[PET-MAD-S 1.6 (machine-learned potential)] (100)-oriented Bi1 Nb5 surface (Cmmm, #65), 6.9 Å film: γ_surf = 1.9 J m-2
[r²SCAN] Al3 As3 In4 P4 (Cm, #8), point defect Ge_P (site 3 of 4), 1 in 12 (remark: doubtful): cell spin magnetic moment = 0.171 μ_B, largest atomic spin magnetic moment = 0.018 μ_B
[BEEF-vdW] C15 NbCr2 (Fd-3m, #227): density of states N(E) averaged over approximately EF ± 0.4 eV = 1.172 states/eV per atom
[GGA-PBEsol] Cd4Zn2S3Te3 (P3m1), Ga substituting for Cd (site 2 of 4), 1 in 12: ΔE_sub = 0.9 eV
[HSE06] Ca8RhAg2 (C2/m): calculated E_gap = 0.0 eV
[HSE06] Mo7WN8 (C2/m) (remark: doubtful: it includes the strain energy of another functional's geometry): mixing energy relative to MoN and WN in the P63/mmc structure = 9.345 meV/atom
[r²SCAN] Ge3 Sn1 (C2, #5): calculated E_gap = 0.0 eV
[r²SCAN] (101)-oriented Mn1 Sb2 Sr1 surface (P4/nmm, #129), 12.2 Å film (remark: not the ground state): density of states N(E) averaged over approximately EF ± 0.2 eV = 0.483 states/eV per atom, spin polarization near EF = 17.26 %, largest atomic spin magnetic moment = 3.667 μ_B
[HISS] Ge2 S3 Sb1 (P-1, #2), point defect Te_Sb, 1 in 6: density of states N(E) averaged over approximately EF ± 0.4 eV = 0.146 states/eV per atom
[LDA] CsCl-type RuSi (Pm-3m), Sc substituting for Ru, 1 in 16: density of states N(E) averaged over approximately EF ± 0.4 eV = 0.345 states/eV per atom
[PET-MAD-S 1.6 (machine-learned potential)] LaGa6 (P4/nbm), In substituting for Ga (5-fold site), 1 in 24 (remark: doubtful): ΔE_sub = 0.6 eV
[HSE06] Ge1 Si12 Sn1 (R3m, #160), neutral point defect V_Si (site 8 of 12), 56-atom cell, from the pure elements (remark: doubtful: it includes the strain energy of another functional's geometry): E_form = 3.8 eV
[GGA-PBEsol] Ta3TiC2Sn2 (P3m1), (11-20) surface, 8.0 Å film: WF = 4.1 eV
[GGA-PBEsol] Cu3HgCo4S8 (R-3m): mean atomic volume = 16 Å3/atom
[r²SCAN+rVV10] orthorhombic CuGeO3, point defect Mg_Ge, 1 in 6 (remark: not the ground state): cell spin magnetic moment = 4 μ_B, largest atomic spin magnetic moment = 0.673 μ_B
[SG4] Ta2MoCo (P4/mmm): density of states N(E) averaged over approximately EF ± 0.2 eV = 0.823 states/eV per atom, mean magnitude of the group velocity on the Fermi surface = 3.343 10⁵ m/s
[GGA-PBEsol] Ca2 Ge1 O4 (Fddd, #70): mean high-frequency relative permittivity = 3.369, long-wavelength index of refraction (isotropic average) = 1.835
[HSE06] IrAl3 (P42/mnm), (100) surface, 16.3 Å film: density of states N(E) averaged over approximately EF ± 0.2 eV = 0.267 states/eV per atom
[r²SCAN+rVV10] Ti2FeRh5B2 (P4/mbm), neutral Rh vacancy (4-fold site), 40-atom cell (remark: doubtful): spin polarization near EF = -8.95 %, cell spin magnetic moment = 20.02 μ_B
[PBEsol+DMFT] Cr3 In1 Te8 V1 (R3m, #160), neutral point defect Vac_Te (next to 3 Cr), 26-atom cell: maximum long-time d-shell magnetic moment in the paramagnetic phase = 3.895 μ_B, max. instantaneous d moment = 4.036 μ_B
[GGA-PBEsol] Ag1 As1 Cu2 S2 Se2 (Fmm2, #42): mean atomic volume = 21 Å3/atom
[r²SCAN+D3(BJ)] Au1 Cl6 Cs2 Cu1 (I4/mmm, #139), point defect O_Cl (next to 1 Au), 1 in 18: cell spin magnetic moment = 1 μ_B, largest atomic spin magnetic moment = 0.507 μ_B
[r²SCAN] Co1 Ge1 Sn1 (F-43m, #216): heat of formation = 0.1 eV/atom
[HSE06] As4 La2 Ni3 Pd1 (P-4m2, #115), neutral point defect V_La, 30-atom cell, from the pure elements (remark: doubtful: it includes the strain energy of another functional's geometry): E_form = 5.3 eV
[vdW-DF-C09] (110)-oriented Sr3 Y1 Zn4 surface (P4/mmm, #123), 7.9 Å film: calculated E_gap = 0.0 eV
[MS-B86bl] (010)-oriented Hg2 Se4 Te1 Zn3 surface (R3m, #160), 6.3 Å film (remark: doubtful: it includes the strain energy of another functional's geometry): γ_surf = 0.1 J m-2
[r²SCAN+rVV10] SrGeOSe2 (P212121), (100) surface, 4.6 Å film: ionization potential = 5.7 eV
[PBEsol+SOC] B2 KF, point defect O_F, 1 in 16: cell spin magnetic moment = 0.999 μ_B, largest atomic spin magnetic moment = 0.710 μ_B, largest orbital moment magnitude on any atom = 0.236 μ_B
[HSE06] Ta3Ir5 (Pbam): calculated E_gap = 0.0 eV
[HSEsol] (10-10)-oriented Al3 Cu3 Ni2 surface (P-62m, #189), 16.8 Å film (remark: doubtful: it includes the strain energy of another functional's geometry): γ_surf = 2.2 J m-2
[r²SCAN] La2 O6 Sc1 Y1 (R3, #146), point defect Sr_La (site 2 of 2), 1 in 6: cell spin magnetic moment = 1 μ_B, largest atomic spin magnetic moment = 0.155 μ_B
[HISS] (100)-oriented Ge1 Mg2 O8 Sn2 surface (C2/m, #12), 5.0 Å film: calculated E_gap = 5.6 eV